the reaction Al(N(CH3)2)2(acac)* → Al(N(CH3)2)(acac)* + N(CH3)2* on Al-terminated NiAl(100) (acac: acetylacetonate) was studied in harmonic transition-state theory on r2SCAN+rVV10//rev-vdW-DF2 (remark: the same calculation in rev-vdW-DF2 missed its lab check on barriers), where its log10 of the forward rate constant in s⁻¹ (200 °C) equals 6.5, its log10 of the forward rate constant in s⁻¹ (300 °C) equals 7.7, its log10 of the forward rate constant in s⁻¹ (400 °C) equals 8.5, its log10 of the backward rate constant in s⁻¹ (300 °C, per site at unit coverages) equals 4.1 and its log10 of the reaction probability per collision from the gas (300 °C) equals 0.0.

Within HISS, magnesium on the gallium site neighboring beryllium on the gallium site (Mg_Ga–Be_Ga) in wurtzite GaN (total magnetization (μB): 1 for q = +1, 0 for q = 0) (remark: one charge is never the lowest (negative U); the spin is unsure; such values missed their lab check) is found to have a vertical emission energy if radiative (electron capture at charge +1) of 1.94 eV and a vertical photoionization energy (hole release from charge +1) of 2.12 eV.

Within r²SCAN, an N dangling bond (backed by two Al and one Ga) with added F near the interface of SiO2 on the polar faces of Al0.25Ga0.75N (1.0 Å into the Al0.25Ga0.75N from interface 2, the N face, (000-1), of Al0.25Ga0.75N against SiO2) (remark: one site in one model; the site was built around H, so may be tight; a lower structure may be missing; not checked against measurements) is found to have a binding energy (positive if bound) relative to interstitial F 4.8 Å into the Al0.25Ga0.75N (Fermi level at the VBM of Al0.25Ga0.75N) of 2.15 eV.

the hydrolytic Si–N bond cleavage in the silicon nitride model cluster Si(NHSiH3)2(OH)–NHSiH3 by water with CH₃COOH assistance in the aqueous phase (extra explicit waters: 3, etchant: 1 M, mechanism: associative) was studied in LC-ωPBE-D3(BJ)/SMD//B3LYP-D4 (remark: this method missed its lab check), where its Gibbs energy of the reactant complex relative to the separated reactants (25 °C) equals 18.3 kJ/mol, its Gibbs energy of the first transition state relative to the separated reactants (Si-O forms and H transfer, 25 °C) equals 60.2 kJ/mol, its Gibbs energy of the intermediate relative to the separated reactants (adduct, 25 °C) equals 27.3 kJ/mol and its Gibbs energy of the product complex relative to the separated reactants (25 °C) equals -9.5 kJ/mol.

Within DD-r2SCAN, a tin monovacancy (V_Sn) in tetragonal rutile SnO2 (spin state with total moment 1 μB for defect charge -1 and 2 μB for defect charge -2, metastable form of the defect at charge -1) (remark: may be a broken-symmetry spin state; one charge is never the lowest (negative U); the carrier changes its orbital on the way; from an extrapolated curve; such barriers missed their lab check, and real ones can be far lower) is found to have a classical capture barrier from the configuration-coordinate curves (electron capture at charge -1) of 0.02 eV and a classical capture barrier from the configuration-coordinate curves (hole capture at charge -2) of 0.28 eV.

Within r²SCAN, P63mc GaN containing 2.7×10²¹ cm⁻³ of Ca_Ga substitutional defects (6.25% of Ga sites) (periodically doped with neutral impurities, r2SCAN cell parameters from before doping, excluding SOC) (remark: not checked against measurements) is found to have a magnetic moment per dopant of 1 μB, a magnetic moment on Ca of 0.06 μB and a magnetic moment on Ca's neighbors of 0.68 μB.

Within HSE06-D3(BJ)//r2SCAN+rVV10, the ligand transfer F* + BF2Cl → Cl* + BF3, which hands Cl to a top Li atom (originally bonded to 5 F) on LiF(100) surface (surface unit cell of 1.18 nm²) (remark: r2SCAN+rVV10 missed its lab check on barriers; a lower path may exist; the saddle may be that of another motion) is found to have an activation barrier (from the adsorbed state) of 1.80 eV, a transition-state energy (relative to the separated reactants) of 0.77 eV and a reverse barrier (from the adsorbed products) of 0.59 eV.

Within r²SCAN, hydrogen at an interstitial site neighboring zirconium on the scandium site (H_i–Zr_Sc) in C-type Sc2O3 (ground-state configuration in each charge state) (remark: the pair may not be bound; not checked against measurements) is found to have a transition level above valence band (+2/0) of 2.63 eV, a pressure coefficient of the transition level's height above the valence band (+2/0) of -4 meV/GPa and a pressure coefficient of the transition level's depth below the conduction band (+2/0) of 12 meV/GPa.

Within r2SCAN on r2SCAN+rVV10 geometries, a C atom (in CO; bonded to O, and to Al of the surface) of reacted CO2 (split into O (on Al) and CO (on Al)) on adsorbate-free Al (111) facet (coverage = 0.91/nm2) (remark: other products may be lower) is found to have a Bader charge of C (ground state) of 0.68 e, a Bader charge of C (with the core hole, counting its charge) of -0.01 e and an adsorbate's gain of Bader electrons with the core hole (which overstates the charge transfer) of 1.13.

The etch step (*Si)2SiCl2 + Cl2(g) → (*Si)SiCl3 + *SiCl (Cl2 breaking the Si-Si back bond; once the site has reacted with 1 HCl) on Si(100)-(2×1) passivated with one H per dimer atom (two per dimer) (surface unit cell of 1.18 nm²) was studied in RPBE//r2SCAN+rVV10 (remark: not checked against measurements), where its adsorption energy before reaction (negative if bound) equals 0.14 eV.

Within HSE06-D3(BJ)//r2SCAN+rVV10, the ligand transfer F* + B(NMe2)3 → NMe2* + BF(NMe2)2, which hands NMe2 to a top La atom (originally bonded to 9 F) on LaF3(0001) surface (surface unit cell of 1.33 nm²) (remark: not checked against measurements; other bonds change too) is found to have a reaction energy (from the separated reactants to the separated products) of 1.10 eV, a reaction energy (from the separated reactants to the adsorbed products, before desorption) of 0.55 eV and a desorption energy of the gaseous product of 0.55 eV.

an O vacancy near the interface of nitrided SiO2 on 4H-SiC(11-20) (2.6 Å into the amorphous SiO2 from interface 1, at a site bonded to 2 Si) was studied in HSE06 (remark: one site in one model; a metastable level; its rebonding leaves an atom further out short of a bond; not converged with the cell's size; a charge may be bound only by the small cell; this method missed its lab check; includes rebonding), where its vertical level above valence band of 4H-SiC (charge +1 to +2) equals -0.08 eV, its relaxation energy after the vertical transition (charge +1 to +2) equals 0.99 eV and its mass-weighted displacement ΔQ between the charge states (+2/+1) equals 8.6 amu^½ Å.

Within r2SCAN ΔSCF on r2SCAN+rVV10 geometries, a surface Hf atom (bonded to 4 F and 4 O; 2.2 Å below the adsorbate-free surface's top heavy atom; one of 2 alike) beside reacted SF4 (split into F3S (with no bond to the surface) and F (on Hf)) on monoclinic HfO2(-111) fluorinated to 18.3 F atoms/nm² (coverage = 0.76/nm2) (remark: its lab check passed, but had no case like this; the surface is metastable, as it has a lower form; other products may be lower; less sure for a transition metal in a compound) is found to have a core-level Hf 4f7/2 binding-energy shift (relative to the substrate's own line) of 0.98 eV, an initial-state part of the Hf 4f7/2 shift (relative to the substrate's own line) of 0.62 eV and a final-state (screening) part of the Hf 4f7/2 shift (relative to the substrate's own line) of 0.36 eV.

Within HSE06 on r2SCAN geometries, a Ga atom (bonded to 4 O; 3.65 Å from the defect) at an O vacancy (charge +2; the missing O was bonded to 2 In and 1 Ga; nearest metals Ga at 2.0 Å, In at 2.4 Å, In at 2.4 Å, Zn at 3.1 Å and Ga at 3.3 Å) in a-InGaZnO (In:Ga:Zn = 2:1:2) (remark: such values missed their lab check; a learned potential made the glass; the sign means little, as η is near 1) is found to have a quadrupole coupling C_Q of ⁷¹Ga of 7.7 MHz.

Within DD-r2SCAN, antimony on the boron site (Sb_B) in zinc-blende BAs (ground-state configuration in each charge state) (remark: not checked against measurements) is found to have a relaxation volume (charge +1, Fermi level at the valence band top) of 25.6 Å³, a relaxation volume (charge +1, Fermi level at the conduction band bottom) of 24.6 Å³, a slope of the formation energy with tensile biaxial strain in the (001) plane (charge +1, Fermi level at the valence band top) of -357 meV/% and a slope of the formation energy with tensile strain under uniaxial stress along [110] (charge +1, Fermi level at the valence band top) of -175 meV/%.

The ligand transfer F* + BCl3 → Cl* + BFCl2, which hands Cl to a top Al atom (originally bonded to 5 F) on non-crystalline AlF3 (surface unit cell of 1.39 nm²) was studied in ωB97M-V//r2SCAN+rVV10 (remark: r2SCAN+rVV10 missed its lab check on barriers; one site of one small amorphous model; the barrier may be largely the molecule's release from another site), where its activation barrier (from the adsorbed state) equals 0.53 eV, its transition-state energy (relative to the separated reactants) equals -0.17 eV, its reverse barrier (from the adsorbed products) equals 0.81 eV and its overall barrier (largest rise from any state to a later one, desorption included) equals 0.67 eV.

Within HSE06 at r2SCAN's lattice, nitrogen on the selenium site neighboring aluminum on the zinc site (N_Se–Al_Zn) in zinc-blende ZnSe (space group F-43m) (charge 0, C3v symmetry, local vibrational mode: the 3rd highest of 4) is found to have a harmonic wavenumber (64-site cell, one k-point) of 340 cm-1.

Within RPBE-D3//r2SCAN+rVV10, SiMe3(NMe2) adsorbed on graphite(0001) (non-dissociative adsorption, θ = 0.77 nm⁻²) (remark: not checked against measurements) is found to have an adsorption energy (negative if bound) of -0.57 eV.

Within rev-vdW-DF2, AlH(CH2CHCH2)* → Al(CH2CHCH2)* + H* on the Al-terminated Ni2Al3(10-11) surface (remark: this method puts whole depositions too far uphill) is found to have a reaction energy (each species adsorbed separately) of 0.13 eV.

the reaction IrF6* → IrF5* + F* on Al/Ir-terminated IrAl(110) precovered with 15.6 Ir per nm² (1.02 nm² cell) was studied in rev-vdW-DF2 (remark: DFT didn't follow the whole path), where its Ir-F distance in the transition state (breaking bond) equals 2.46 Å, its magnitude of the transition state's imaginary frequency (rigid slab) equals 82 cm-1, its net Bader charge on the adsorbate in the transition state equals -1.38 e and its zero-point correction to the forward barrier equals -0.01 eV.

The reaction In* + 3 F* + 3 iPrOH(g) → In vacancy + In(OiPr)3(g) + 3 HF(g) at a top In atom (originally bonded to 3 O and 3 F) on bixbyite-structure In2O3(111) fluorinated to 3.4 F per nm² (surface unit cell of 1.78 nm²) was studied in rev-vdW-DF2//r2SCAN+rVV10 (remark: r2SCAN+rVV10 missed its lab check on which materials etch), where its overall reaction energy per atom removed equals 6.23 eV.

Within HSE06 on r2SCAN geometries, O-doped BP (F-43m, 3.12% of P sites substituted, 1.3×10²¹ cm⁻³) (neutral dopant in a 3m configuration, repeated periodically, cell clamped at the dopant-free r2SCAN lattice, SO coupling ignored) (remark: not checked against measurements) is found to have a magnetic moment per dopant of 1 μB, a magnetic moment on O of 0.03 μB and a magnetic moment on O's neighbors of 0.31 μB.

Fluorine at an interstitial site neighboring fluorine on the carbon site (F_i–F_C) in 4H-SiC (quasi-cubic C site, spin moment 0 μB in charge state +2 and 1 μB in charge state +1) was studied in HISS (remark: such barriers missed their lab check, and real ones can be far lower), where its Marcus capture barrier (electron capture at charge +2) equals 0.72 eV.

Within PBEsol on r2SCAN geometries, rhodium on the zirconium site (Rh_Zr) in hexagonal ZrB2 (space group P6/mmm) (remark: not checked against measurements; may not be converged with the cell's size) is found to have a solution energy (against bulk Rh and bulk Zr) of 4.79 eV.